DFT results

According to PBEsol, V4Ni in Fmmm, No. 69 (pressurized to 12 GPa) has a density of states within about 0.2 eV of the Fermi level of 1.298 states/eV per atom, a shear modulus (Hill average) of 63.81 GPa, a Young's modulus (Hill average) of 176.5 GPa, a Poisson's ratio (Hill average) of 0.383, a longitudinal speed of sound in a polycrystal of 6.728 km/s and a transverse speed of sound in a polycrystal of 2.927 km/s.
According to r2SCAN, Ti3InO in Cmcm, No. 63 (pressurized to 6 GPa) has a density of states within about 0.2 eV of the Fermi level of 0.539 states/eV per atom.
According to PBEsol, Li3BiS4 in I4/mmm, No. 139 has a density of states within about 0.2 eV of the Fermi level of 0.738 states/eV per atom.
According to r2SCAN, Y4Pd3Pt in P4/mmm has a density of states within about 0.2 eV of the Fermi level of 0.554 states/eV per atom.
According to r2SCAN, ScMnPt2 in P4/mmm has a density of states within about 0.2 eV of the Fermi level of 0.314 states/eV per atom, a mean Fermi velocity of 5.078 10⁵ m/s, a spin polarisation near the Fermi level of -62.68 % and a largest spin moment on one atom of 3.914 μB.
At the HSE06 level, YCo2Si2 in I4/mmm, No. 139 (pressurized to 5 GPa) shows a density of states within about 0.2 eV of the Fermi level of 0.220 states/eV per atom.
At the r2SCAN-L level, Ti4MoSi3 in Cmmm, No. 65 (pressurized to 2 GPa) shows a density of states within about 0.2 eV of the Fermi level of 0.864 states/eV per atom.
At the AM05 level, NiFe3O6 in Cmmm, No. 65 (remark: not the ground state) shows a density of states within about 0.2 eV of the Fermi level of 1.054 states/eV per atom, a spin polarisation near the Fermi level of -74.03 % and a largest spin moment on one atom of 2.349 μB.
At the PBEsol+U level, LaNiO2 in P4/mmm (at 10 GPa) shows a density of states within about 0.2 eV of the Fermi level of 0.112 states/eV per atom, a spin polarisation near the Fermi level of 47.86 % and a largest spin moment on one atom of 0.939 μB.
According to LDA, Ni5LiP in P4/mmm, No. 123 has a density of states within about 0.2 eV of the Fermi level of 1.121 states/eV per atom and a largest spin moment on one atom of 0.000 μB.
According to PBEsol, Ti4WCo in Cmmm, No. 65 has a density of states within about 0.2 eV of the Fermi level of 1.476 states/eV per atom, a shear modulus (Hill average) of 51.74 GPa, a Young's modulus (Hill average) of 139.5 GPa, a Poisson's ratio (Hill average) of 0.348, a longitudinal speed of sound in a polycrystal of 5.246 km/s and a transverse speed of sound in a polycrystal of 2.531 km/s.
According to PBEsol, Ce2Ru2Al2C in C2/m has a density of states within about 0.2 eV of the Fermi level of 1.779 states/eV per atom, a spin polarisation near the Fermi level of 47.12 % and a largest spin moment on one atom of 0.373 μB.
According to HSE06, Nb2Ti3V4 in P-3m1 (-1% biaxial strain in the (0001) plane) has a density of states within about 0.2 eV of the Fermi level of 0.744 states/eV per atom, an energy relative to the unstrained cell of 2.814 meV/atom and a mean in-plane stress, positive in tension of -2.672 GPa.
At the optB88-vdW level, Ta4TiAl3 in Fmmm, No. 69 shows a density of states within about 0.2 eV of the Fermi level of 0.887 states/eV per atom.
According to PBEsol, Sc4RuCo in P4/mmm, No. 123 ((001) in-plane biaxial strain of +0.5%) has a density of states within about 0.2 eV of the Fermi level of 0.718 states/eV per atom, a spin polarisation near the Fermi level of -2.23 %, a largest spin moment on one atom of 0.692 μB, an energy relative to the unstrained cell of 0.533 meV/atom and a mean in-plane stress, positive in tension of 0.885 GPa.
At the revTPSS level, Nb2SiC in P6_3/mmc, No. 194 shows a density of states within about 0.2 eV of the Fermi level of 0.344 states/eV per atom.